aqueous cleavage of the Ge-Ge bond of GeH3-GeH3 (a cluster model of germanium) by NH2O⁻, 3 further explicit waters, etchant at 1 mol/L, direct path with no adduct
functional: r²SCAN-D4/SMD//B3LYP-D4
remark: this method missed its lab check; the change with temperature is unreliable; ωB97M-V's barriers for Ge and SiGe are far above those from measured etch rates
lg(k/s⁻¹) per bond from Eyring theory at 80 °C and c(etchant) = 1 mol/L: -4.3

amorphous phase of In-Ga-Zn-O with 3:1:1 cation stoichiometry, O atom (bonded to 2 In and 1 Ga; 1.75 Å from the defect) at interstitial H (charge +1; as a hydroxyl; nearest metals In at 2.6 Å, Ga at 2.7 Å, In at 2.7 Å, In at 2.9 Å and In at 3.0 Å)
functional: LAK on r²SCAN geometries
remark: such values missed their lab check; a learned potential made the glass
electric quadrupole coupling constant C_Q of the O-17 nucleus: 2.05 MHz

monoclinic ZrO2 (space group P2_1/c), Si_{Zr}–Ge_{Zr}, charge 0, C1 symmetry, local vibrational mode: the highest of 2, mainly a stretch of O-Si
functional: PBEsol at r²SCAN's lattice
remark: its lab check passed, but had no case like this
harmonic frequency: 902 1/cm

amorphous Ga-Zn oxide (Ga:Zn = 2:1), O atom (neighbours Ga at 1.86 Å (which has 4 O), Ga at 1.86 Å (4 O), Ga at 2.04 Å (5 O)), defect-free, quenched sample 7, 1 eV broadening, energy scale calibrated to ZnO's measured peak
functional: r²SCAN with a full core hole
remark: not checked against measurements; a learned potential made the glass
O K-edge XAS cross section at the maximum of the sole peak: 1.19 Mb

wurtzite AlN (space group P63mc), Sc on Al's site next to a vacancy of N, charge -1, spin 1, about Cs symmetry, nucleus: Al with 3 N at 1.91 to 1.93 Å, 2.82 Å from the atom with the most spin
functional: DD-PBE0 on HSE06 geometries
remark: the isotropic part lacks core polarization
isotropic component of the aluminum-27 hyperfine interaction: 124 MHz
²⁷Al anisotropic hyperfine constant b (A∥ = a + 2b): 9.17 MHz

F_O in amorphous Ga-Zn oxide (Ga:Zn = 1:2), at an O site originally bonded to Ga at 1.77 Å, Zn at 1.90 Å, Zn at 1.96 Å
functional: r²SCAN
remark: a learned potential made the glass; not checked against measurements; one site in one model
reaction energy for filling the oxygen vacancy with ½F2 (charge state 0 → +1, Fermi level at the CBM, negative if favorable): -4.21 eV
reaction energy for filling the oxygen vacancy with ½F2 (charge state +2 → +1, Fermi level at the CBM, negative if favorable): -5.14 eV

o-HfO2 (space group Pca2_1), Si_{Hf}–La_{Hf}, charge 0, spin 1/2, about C1 symmetry, nucleus: O with 1 Si at 1.70 Å, 1 Hf at 2.23 Å and 1 La at 2.59 Å, 2.09 Å from the atom with the most spin
functional: HSE
remark: a lower, rearranged state exists; the electron may be partly the host's own
N_p↑ − N_p↓ in the atom's PAW sphere: 0.262 electrons

amorphous InGaZnO4 surface with 6.9 OH groups per nm², band of the symmetric Si-Cl stretch of Cl bonded to Si (mixed with the Si-Si stretch of Si bonded to three Cl and Si; the highest in wavenumber of 3 such; one mode per cell) at the reacting site before the step O-H* + O-Si(SiCl3)Cl2* → (O)2Si(SiCl3)Cl* + HCl (earlier: Si2Cl6 binds at O-H and loses Cl as HCl; SiCl3 = trichlorosilyl), 1.2 nm² cell
functional: GGA-PBEsol
remark: not checked against measurements; one small patch, and a learned potential made the glass; rough, from few k-points
per-cell infrared absorption intensity summed over x and y in the surface plane: 66 km/mol